[hybrid DFT (HSE06)] PrTiSbO6 in P312 (remark: 4f levels left out): computed minimum vertical gap between the valence and conduction bands = 4.89 eV, computed band gap including spin-orbit coupling = 4.69 eV
[hybrid DFT (HSE06)] Cd₂GeN₄Sn in Pmn2₁: computed minimum vertical gap between the valence and conduction bands = 1.00 eV, computed band gap including spin-orbit coupling = 1.00 eV, density ρ = 6.90 g/cm³, formation energy with respect to competing phases = 190 meV per atom
[DFT (r2SCAN)] PdSiTi in Pnma: particle elongation (Gibbs–Wulff construction) = 1.06, degree of flatness of the equilibrium particle shape = 1.01, Wulff area fraction of the main facet family = 30 %, average surface energy of the equilibrium crystal shape = 2.04 J m⁻², formation energy of a 5-nanometer particle = -0.632 eV atom⁻¹, sphericity (Wulff construction) = 0.95
[r2SCAN+D4] GeSe in Cmcm: energy per unit area required to peel a layer from the bulk = 24.8 meV/Å^2, monolayer ionization potential = 4.446 eV, net magnetic moment per unit area of a freestanding monolayer = 0 μB per nm², computed monolayer E_g,dir − E_g = 0.00 eV, computed band gap increase from bulk to freestanding monolayer = 0.40 eV